According to DFT (r2SCAN), LuIn8As9 in Cm, #8 (intermediate pair configuration) has a pair association energy (negative favors association) of -0.022 eV.
According to Stillinger-Weber (force field), Cd9Se3Te5S in P3, #143 (large pair separation) has a pair association energy (negative favors association) of -0.022 eV.
At the PET-MAD-S 1.6 (machine-learned potential) level, Sc4Sn2S7N in Fmm2, #42 (close dopant pair) shows a pair association energy (negative favors association) of 1.379 eV.
At the r2SCAN+D4 level, In9Ga3SbSe11 in P-62m, #189 (intermediate pair configuration) shows a pair association energy (negative favors association) of -0.238 eV.
According to HSE12s, Ti7BiGa4N4 in P-6m2 (middle pair) (remark: doubtful: it includes the strain energy of another functional's geometry) has a pair association energy (negative favors association) of -0.387 eV.
At the hybrid DFT (HSE06) level, Cd5InHg2Zn4S12 in P3m1, #156 (large pair separation) (remark: doubtful: it includes the strain energy of another functional's geometry) shows a pair association energy (negative favors association) of 0.190 eV.
At the DFT (r2SCAN) level, Rb9BaCu2Sb4 in P1, #1 (large pair separation) (remark: doubtful: it includes the strain energy of another functional's geometry) shows a pair association energy (negative favors association) of -1.300 eV.
At the hybrid DFT (HSE06) level, Pd8Al7Ir in P1, #1 (intermediate pair configuration) (remark: doubtful: it includes the strain energy of another functional's geometry) shows a pair association energy (negative favors association) of -0.504 eV.
According to DFT-PBEsol, MgCd7Se4Te4 in P3m1, #156 (large pair separation) (remark: doubtful: the cells may differ in a second way, such as a distortion that only some of them made, so their differences needn't come from the stated change) has a pair association energy (negative favors association) of -0.242 eV.
According to DFT (LDA), Ti15Te10Br2 in P-1, #2 (large pair separation) (remark: doubtful: it includes the strain energy of another functional's geometry) has a pair association energy (negative favors association) of -0.039 eV.
At the hybrid DFT (HSE06) level, Ga13Si2Al5B5As25 in Cm, #8 (intermediate pair configuration) (remark: doubtful: it includes the strain energy of another functional's geometry) shows a pair association energy (negative favors association) of 0.263 eV.
According to DFT-PBEsol, CdIn5Al6N12 in Pmm2, #25 (large pair separation) has a pair association energy (negative favors association) of -0.075 eV.
At the DFT (LDA) level, Zr2Sn4S5ClSe6 in P3m1, #156 (intermediate pair configuration) shows a pair association energy (negative favors association) of 0.182 eV.
At the DFT-PBEsol level, Ge7SbSi16 in P-3m1, #164 (large pair separation) shows a pair association energy (negative favors association) of 0.131 eV.
At the hybrid DFT (HSE06) level, WV2O5N in Cm (middle pair) (remark: doubtful: it includes the strain energy of another functional's geometry) shows a pair association energy (negative favors association) of -0.531 eV.
At the r2SCAN+D4 level, Bi6S11I in Cm, #8 (large pair separation) (remark: doubtful: it includes the strain energy of another functional's geometry) shows a pair association energy (negative favors association) of -0.489 eV.